Calculated properties

According to r2SCAN, SrSi6N8 (Imm2, No. 44) has a high-frequency dielectric constant of 4.29, a wavenumber of the softest optical phonon of 84 cm^-1, a highest Γ-point phonon frequency including LO–TO splitting of 1177 cm^-1 and a Pekar factor 1/ε∞ − 1/ε_0 of 0.1548.
According to r2SCAN, beta-trisilicon tetranitride(11-20) has a valence band maximum below the vacuum level of 5.2 eV.